Simulation summary

[DFT-r2SCAN] InGaZnO4 in the amorphous phase, Zn atom (bonded to 4 O; 2.76 Å from the defect) at interstitial H (charge -1; as H on metal; nearest metals In at 1.9 Å, In at 2.2 Å, Ga at 2.6 Å, Ga at 2.6 Å and Zn at 2.8 Å) (remark: such values missed their lab check; a learned potential made the glass; usually not the lowest form at this charge): zinc-67 quadrupolar coupling C_Q = 23.0 MHz, asymmetry parameter η of the electric field gradient tensor = 0.38